Computed values

third transition state in the aqueous cleavage of the Si-O bond of Si(OH)3-OSi(OH)3 (a cluster model of SiO2) by HF with H3PO4, 3 further explicit waters, etchant at 1 mol/L, its parts already together, associative path; at this point: Si-O breaks by B3LYP-D4/C-PCM -> silicon–oxygen separation along the bond to the leaving group 2.273 Å, magnitude of the unstable-mode frequency 126 cm⁻¹
the second transition state in the aqueous cleavage of the Si-O bond of Si(OPO(OH)2)(OSiH3)2-OSiH3 (a cluster model of SiO2) by acid hydrolysis with H3O⁺, 3 further explicit waters, etchant at 1 mol/L, associative path; at this point: H transfer by B3LYP-D4/C-PCM -> silicon–oxygen separation along the bond to the leaving group 1.824 Å, magnitude of the unstable-mode frequency 364 cm⁻¹
intermediate in the aqueous cleavage of the Si-O bond of Si(OH)3-OSiH3 (a cluster model of SiO2) by H2O2 (keeping its O-O bond), 3 further explicit waters, etchant at 1 mol/L, associative path; at this point: adduct by B3LYP-D4/C-PCM -> silicon–oxygen separation along the bond to the leaving group 1.729 Å
fifth transition state in the aqueous cleavage of the Si-O bond of SiF3-OB(OH)3⁻ (a cluster model of borosilicate glass) by water (helped by H3PO4), 3 further explicit waters, etchant at 1 mol/L, associative path; at this point: Si-O breaks by B3LYP-D4/C-PCM -> silicon–oxygen separation along the bond to the leaving group 2.992 Å, magnitude of the unstable-mode frequency 54 cm⁻¹
second intermediate in the aqueous cleavage of the Si-O bond of SiF3-OSO2OH (a cluster model of SiO2 in sulfuric acid) by HF2⁻, 3 further explicit waters, etchant at 1 mol/L, associative path; at this point: adduct by B3LYP-D4/C-PCM -> silicon–oxygen separation along the bond to the leaving group 1.833 Å
fourth transition state in the aqueous cleavage of the Si-O bond of SiF2-O in the ring SiF2O(SiH2O)3 (a cluster model of SiO2) by HF2⁻, 3 further explicit waters, etchant at 1 mol/L, associative path; at this point: Si-O breaks by B3LYP-D4/C-PCM -> silicon–oxygen separation along the bond to the leaving group 3.015 Å, magnitude of the unstable-mode frequency 61 cm⁻¹
pre-reaction complex of the gas-phase reaction Si(OCH3)3(CH2CH2CH3) + Si(OH)(CH3)(OSiH3)2 → Si(CH3)(OSiH3)2(OSi(OCH3)2(CH2CH2CH3)) + CH3OH, singlet; second reactant: a molecular model of a silanol beside a methyl; surface modeled: a low-k organosilicate by ωB97X-D3(BJ) -> r(Si–O) of the scissile bond 1.65 Å, Si-O Mayer bond order (bond broken by the reaction) 1.07, r(H–O) of the scissile bond 0.97 Å, H-O Mayer bond order (bond broken by the reaction) 0.89, r(Si–O) for the bond made in the reaction 3.77 Å, MBO of the Si–O bond that forms in the reaction 0.00
intermediate in the aqueous cleavage of the Si-O bond of Si(CH3)2(OH)-OSiH3 (a cluster model of a low-k organosilicate) by water, 3 further explicit waters, in pure water, associative path; at this point: adduct by B3LYP-D4/C-PCM -> silicon–oxygen separation along the bond to the leaving group 1.813 Å